DFT results

We ran PBEsol on SrAg₂Sn₂ [Pmmn] and found that its bulk modulus is 61 GPa. When TiPtPb [F4̄3m] (at the lattice parameters of HfPtPb) is calculated with HSE06, the bulk modulus is 101 GPa. We ran HISS on Mg₂CoAl [P6₃/mmc] and found that its bulk modulus is 79 GPa. When TiZnMg2 [P4/mmm] is calculated with SevenNet-l3i5 (machine-learned potential), the bulk modulus is 63 GPa. We ran PBEsol on cubic CsPbCl₃ [Pm3̄m] and found that its bulk modulus is 25 GPa. In the lab, it shows a bulk modulus of 20.5 GPa (cubic perovskite, single crystal, 323 K, adiabatic, Hill average from single-crystal elastic constants, ultrasonic pulse). When CsKPdSe₂ [Imm2] is calculated with PBEsol, the bulk modulus is 29 GPa. When D022-MgAl₃ [I4/mmm] is calculated with PBEsol, the bulk modulus is 69 GPa. We ran SevenNet-0 (machine-learned potential) on BaCu₃Si [P4/nmm] and found that its bulk modulus is 54 GPa.